Simulation summary

We ran r2SCAN meta-GGA on Ba₃PdRu₂O₉ (space group P6₃/mmc, hexagonal) and found that its density is 6.78 g/cm³, its energy above competing phases is -5 meV/atom and its cohesive energy is 5.16 eV/atom.